DFT results

crystal & symmetry & case & method & closest separation of the V atom pair [angstrom] \\
\hline
Zr4Ti7VMo4 & I4/mmm & middle pair & r2SCAN & 3.869 \\
Ta6VMo5C2N6 & Cm & short dopant–dopant distance & r2SCAN & 2.783 \\
Be6Nb8V & P4/mbm & intermediate defect pair & r2SCAN & 4.559 \\